Computed values

## indium gallium zinc oxide (P2/m, No. 10), fluorine in an interstitial position, with its cations ordered, in its lowest form at each charge
hybrid DFT (HSE06) results
remark: not checked against measurements
lowest principal value of the elastic dipole (positive if it expands the crystal) (charge -1, Fermi level at the valence band top): 2.5 eV
middle principal value of the elastic dipole (positive if it expands the crystal) (charge -1, Fermi level at the valence band top): 9.8 eV
highest principal value of the elastic dipole (positive if it expands the crystal) (charge -1, Fermi level at the valence band top): 13.4 eV

## freestanding (001)-oriented monoclinic ZrO2 (P21/c) thin film with a thickness of 4 cation layers, with 2 H2O taken up on each face per 27 Å² cell
r2SCAN+rVV10 results
remark: not checked against measurements
mean bond length in cation layer 1 (counted from the surface, mean of both faces): 2.148 Å
mean bond length in cation layer 2 (counted from the surface, mean of both faces): 2.140 Å